First-principles data

At the r²SCAN level, the (011) surface of MoMn4Fe3 in Fmmm shows a surface energy of 2.12 J/m^2.
According to r²SCAN, the (120) surface of Na4CdOF4 in P42/m has a surface energy of 0.38 J/m^2.
At the r²SCAN level, the (11-20) surface of CsMgBe3F9 in P-6c2 shows a surface energy of 0.67 J/m^2.
At the r²SCAN level, the (001) Ni4Ti7SiB12 surface in Pmmm, orthorhombic (without spin polarization) shows a surface energy of 2.02 J/m^2.
According to r2SCAN+rVV10, the (001) face of Mn(SCN)2 (manganese(II) thiocyanate) in C2/m, monoclinic has a surface energy of 0.12 J/m^2.
According to r²SCAN, the (112) Pd2NiMg surface in P4/mmm, tetragonal has a surface energy of 1.59 J/m^2.
At the r2SCAN+rVV10 level, the (0001) Y3CaK3Te7 surface in R3m, rhombohedral (remark: may be polar) shows a surface energy of 0.53 J/m^2.
According to r²SCAN, the (110) Ga3FeSc surface in Pm-3m, cubic has a surface energy of 1.31 J/m^2.
According to r²SCAN, the (301) face of AlPO4 (aluminum phosphate) in P4/m, tetragonal (remark: perhaps lowered by a distortion) has a surface energy of 0.35 J/m^2.
At the r²SCAN level, the (010) surface of CsAgI2 in C2/c shows a surface energy of 0.06 J/m^2.
According to r²SCAN, the (0001) Cu4Mn3Si surface in P-6m2, hexagonal has a surface energy of 1.53 J/m^2.
According to r²SCAN, the (031) CrMn2TeS2 surface in Ibam, orthorhombic has a surface energy of 0.49 J/m^2.
According to r2SCAN+rVV10, the (100) PbF3 surface in Fm-3m, cubic (remark: perhaps lowered by a distortion) has a surface energy of 0.73 J/m^2.
According to r²SCAN, the (10-11) AlZr2N MAX phase surface (alternative slab cut) has a surface energy of 1.75 J/m^2.
According to r²SCAN, the (101) AlFeMn surface in P4/mmm, tetragonal has a surface energy of 1.95 J/m^2.
According to r²SCAN, the (110) face of CrGe (chromium monogermanide) in P213, cubic has a surface energy of 1.02 J/m^2.
At the r²SCAN level, the (201) MoSi surface in P213, cubic shows a surface energy of 2.41 J/m^2.
At the r2SCAN+rVV10 level, the (100) PdNi4 surface in I4/m, tetragonal shows a surface energy of 2.60 J/m^2.
At the r2SCAN+rVV10 level, the (2-1-13) Sn7Cs7SbSe12 surface in R3, rhombohedral (remark: perhaps lowered by a distortion) shows a surface energy of 0.23 J/m^2.
According to r2SCAN+rVV10, the (102) SbAs3Te6 surface in P21/m, monoclinic has a surface energy of 0.28 J/m^2.
At the r2SCAN+rVV10 level, the (30-1) C9S surface in C2/m, monoclinic shows a surface energy of 0.19 J/m^2.
According to r2SCAN+rVV10, the (110) SnFe2AgC2O4F12 surface in C2/m, monoclinic (remark: may be polar) has a surface energy of 0.45 J/m^2.
At the r²SCAN level, the (110) AlNiCo3Si3 surface in P21, monoclinic (without spin polarization) shows a surface energy of 2.25 J/m^2.
According to r²SCAN, the (1-11) Sn5OsRu8ReTa3Lu2 surface in P1, triclinic has a surface energy of 2.32 J/m^2.